Q: What does r2SCAN+rVV10 give for Mo (Im-3m) (+2.4% uniaxial strain along [001])?
A: The density of electronic states g(E) within roughly 0.2 eV on either side of the Fermi level is 0.574 states/eV per atom, the mean Fermi velocity ⟨vF⟩ is 8.261 10⁵ m/s and the applied uniaxial stress (σ > 0 for tension) is 9.709 GPa.